Q: What does rev-vdW-DF2 give for the reaction Co(CH2CHCH2)(CO)3* → Co(CH2CHCH2)(CO)2* + CO* on Si-terminated CoSi2(111) precovered with 6.1 I per nm² (1.49 nm² cell) (remark: this method missed its lab check on clean surfaces' barriers; the barrier may be far too high, as the path may not begin at the reactant's lowest pose; the layer rearranges into a higher form than its reference, and a lower one may exist; the search may have missed a lower arrangement of the layer; no saddle was found on the path)?
A: The energy of the proposed path's top above the adsorbed reactant is 0.87 eV and the energy of the proposed path's top relative to the gas-phase reactant is 0.43 eV.

Q: What does rev-vdW-DF2 give for the reaction MoI3* → MoI2* + I* on Si-terminated hexagonal MoSi2(10-11) (remark: this method missed its lab check; the surface itself rearranges; no saddle, as the path falls straight to the products; the top lies below the separated reactants or products)?
A: The energy of the proposed path's top above the adsorbed reactant is -0.03 eV.

Q: What does optB88-vdW//rev-vdW-DF2 give for dissociation of adsorbed MoBr₄ into MoBr₃* and Br* on Si-terminated Mo₃Si(110) bearing 7.4 CH₃ per nm² (1.35 nm² cell) (remark: the same calculation in rev-vdW-DF2 missed its lab check on clean surfaces' barriers; the layer has a lower arrangement that the search missed; the barrier may be far too high, as the top wasn't joined to the reactant; no saddle, as the path falls straight to the products)?
A: The energy of the proposed path's top above the adsorbed reactant is 1.03 eV.

Task: estimate the rev-vdW-DF2 result for Ni(CO)₄(ads) → Ni(CO)₃(ads) + CO(ads) on NiAl(100) with Al termination (remark: this method missed its lab check; it probably has a faster way to split; no saddle, as the path falls straight to the products; the top lies below the separated reactants or products).
Answer: energy of the proposed path's top above the adsorbed reactant -0.01 eV and energy of the proposed path's top relative to the gas-phase reactant -2.14 eV